Relaxed structures from a DFT study of HfCp(NMe2)3 adsorbed on Si(100)-(2×1), with one H on each dimer atom

They can include metastable forms and reference structures, such as a clean host or a free molecule. Learned potentials proposed many of the starting structures, and made any amorphous part.

A slab (C11H47HfN3Si56), relaxed in r2SCAN+rVV10 with the first 32 atoms held:
118
Lattice="10.8715 0 0 0 10.8715 0 0 0 34" pbc="T T F"
H 0.806 0.806 5.006
H 6.239 0.804 5
H 1.912 1.912 5.006
H 7.35 1.914 5
H 3.524 3.524 5.006
H 8.957 3.522 5
H 4.63 4.63 5.006
H 10.068 4.632 5
H 0.804 6.239 5
H 6.242 6.242 5.006
H 7.348 7.348 5.006
H 1.914 7.35 5
H 3.522 8.957 5
H 8.959 8.959 5.006
H 4.632 10.068 5
H 10.066 10.066 5.006
Si 0 0 5.928
Si 5.436 0 5.928
Si 2.718 2.718 5.928
Si 8.154 2.718 5.928
Si 0 5.436 5.928
Si 5.436 5.436 5.928
Si 2.718 8.154 5.928
Si 8.154 8.154 5.928
Si 4.077 1.359 7.287
Si 9.513 1.359 7.287
Si 1.359 4.077 7.287
Si 6.795 4.077 7.287
Si 4.077 6.795 7.287
Si 9.513 6.795 7.287
Si 1.359 9.513 7.287
Si 6.795 9.513 7.287
Si 8.129 0.024 8.644
Si 5.456 2.698 8.643
Si 10.849 2.742 8.644
Si 8.176 5.414 8.643
Si 2.695 5.459 8.646
Si 0.027 8.128 8.641
Si 5.412 8.178 8.644
Si 2.742 10.847 8.643
Si 1.361 1.359 9.915
Si 4.076 4.079 9.923
Si 6.792 6.794 9.918
Si 9.515 9.508 9.909
Si 6.79 1.362 10.081
Si 9.512 4.08 10.083
Si 1.36 6.795 10.088
Si 4.074 9.511 10.086
Si 2.719 2.714 11.237
Si 5.431 5.442 11.241
Si 8.159 8.151 11.226
Si 0.001 10.866 11.222
Si 5.43 0.004 11.482
Si 8.146 2.725 11.479
Si 10.87 5.437 11.488
Si 2.719 8.151 11.493
Si 9.581 1.28 12.7
Si 4 1.436 12.737
Si 1.436 4 12.724
Si 6.716 4.159 12.729
Si 4.15 6.718 12.745
Si 9.433 6.87 12.731
Si 6.872 9.437 12.705
Si 1.281 9.591 12.724
Si 2.204 0.506 13.95
Si 0.492 2.202 13.92
Si 5.952 7.66 13.941
Si 10.352 8.675 13.934
Si 8.65 10.373 13.928
Si 4.931 3.228 13.952
Si 3.218 4.922 13.96
Si 7.644 5.946 13.956
H 2.566 0.124 15.348
H 0.066 2.564 15.302
H 5.329 2.853 15.342
H 5.612 8.088 15.327
H 10.714 8.323 15.337
H 8.274 10.755 15.323
H 2.805 5.271 15.353
H 8.019 5.569 15.351
H 3.077 7.62 15.621
H 0.122 5.931 15.97
H 1.946 3.215 16.526
H 4.78 6.002 16.501
C 2.792 7.81 16.67
H 1.744 8.104 16.68
H 3.454 2.377 16.896
C 10.767 5.785 17.017
H 3.391 8.672 17.003
H 10.557 3.575 17.184
C 2.492 2.702 17.321
C 4.436 6.307 17.504
N 3.025 6.657 17.506
H 1.929 1.787 17.575
C 10.544 4.546 17.654
H 5.058 7.161 17.81
H 10.776 7.864 17.834
C 10.663 6.803 17.999
H 4.639 5.478 18.186
N 2.688 3.567 18.463
Hf 1.842 5.429 18.639
H 4.535 2.691 19
C 10.303 4.795 19.028
C 10.367 6.191 19.238
C 3.551 2.928 19.436
H 3.127 1.978 19.797
H 10.102 4.044 19.777
H 3.695 7.564 20.055
H 10.239 6.699 20.182
H 3.713 3.578 20.296
N 2.445 5.947 20.51
C 3.28 7.054 20.924
H 1.261 4.412 21.333
H 2.714 7.791 21.515
H 4.114 6.71 21.553
C 1.875 5.261 21.65
H 2.659 4.86 22.31
H 1.242 5.925 22.261

A slab (C11H47HfN3Si56), relaxed in r2SCAN+rVV10 with the first 32 atoms held:
118
Lattice="10.8715 0 0 0 10.8715 0 0 0 34" pbc="T T F"
H 0.806 0.806 5.006
H 6.239 0.804 5
H 1.912 1.912 5.006
H 7.35 1.914 5
H 3.524 3.524 5.006
H 8.957 3.522 5
H 4.63 4.63 5.006
H 10.068 4.632 5
H 0.804 6.239 5
H 6.242 6.242 5.006
H 7.348 7.348 5.006
H 1.914 7.35 5
H 3.522 8.957 5
H 8.959 8.959 5.006
H 4.632 10.068 5
H 10.066 10.066 5.006
Si 0 0 5.928
Si 5.436 0 5.928
Si 2.718 2.718 5.928
Si 8.154 2.718 5.928
Si 0 5.436 5.928
Si 5.436 5.436 5.928
Si 2.718 8.154 5.928
Si 8.154 8.154 5.928
Si 4.077 1.359 7.287
Si 9.513 1.359 7.287
Si 1.359 4.077 7.287
Si 6.795 4.077 7.287
Si 4.077 6.795 7.287
Si 9.513 6.795 7.287
Si 1.359 9.513 7.287
Si 6.795 9.513 7.287
Si 8.13 0.023 8.645
Si 5.461 2.694 8.644
Si 10.846 2.744 8.642
Si 8.177 5.41 8.644
Si 2.694 5.459 8.643
Si 0.023 8.132 8.644
Si 5.416 8.175 8.643
Si 2.741 10.849 8.643
Si 1.357 1.363 9.912
Si 4.079 4.078 9.916
Si 6.797 6.791 9.92
Si 9.512 9.513 9.919
Si 6.797 1.36 10.087
Si 9.509 4.073 10.088
Si 1.358 6.795 10.083
Si 4.082 9.514 10.08
Si 10.867 0.011 11.228
Si 2.719 2.718 11.226
Si 5.435 5.434 11.237
Si 8.16 8.145 11.234
Si 5.44 -0.001 11.486
Si 8.153 2.714 11.498
Si 10.868 5.434 11.484
Si 2.723 8.155 11.476
Si 9.589 1.279 12.744
Si 3.998 1.435 12.721
Si 1.434 4 12.715
Si 6.715 4.152 12.735
Si 4.151 6.722 12.725
Si 9.44 6.864 12.736
Si 6.877 9.43 12.721
Si 1.291 9.599 12.7
Si 2.21 0.507 13.94
Si 0.515 2.217 13.945
Si 4.91 3.231 13.94
Si 3.213 4.936 13.939
Si 5.943 7.648 13.944
Si 10.394 8.66 13.925
Si 8.672 10.337 13.945
Si 7.64 5.942 13.951
H 2.589 0.119 15.332
H 0.16 2.627 15.334
H 5.25 2.848 15.343
H 2.833 5.307 15.336
H 5.567 8.029 15.34
H 10.832 8.321 15.308
H 8.282 10.654 15.348
H 8.527 2.33 15.39
H 7.987 5.557 15.352
H 10.396 5.691 15.657
H 7.476 3.504 16.181
C 8.002 2.559 16.334
H 8.796 7.484 16.392
H 7.242 1.771 16.474
C 10.626 5.562 16.729
H 10.151 1.067 16.774
H 0.085 4.529 16.87
H 0.604 6.223 16.959
N 8.917 2.647 17.446
C 9.096 7.249 17.426
N 9.479 5.865 17.57
C 9.6 1.393 17.671
H 9.932 7.922 17.668
H 8.897 0.579 17.917
H 6.274 6.094 17.858
H 5.794 3.46 17.989
H 8.261 7.499 18.078
H 10.318 1.488 18.486
Hf 8.806 4.284 18.682
C 6.521 5.445 18.685
C 6.272 4.059 18.75
H 0.773 5.446 19.339
C 7.178 5.828 19.882
C 6.778 3.58 19.984
N 10.351 3.912 19.951
H 1.591 4.009 19.979
C 0.712 4.66 20.092
H 7.51 6.823 20.139
H 6.743 2.554 20.324
C 7.327 4.677 20.689
H 0.209 2.164 20.889
H 9.322 2.309 20.851
C 10.249 2.881 20.961
H 0.786 5.133 21.083
H 7.798 4.639 21.659
H 10.268 3.298 21.981
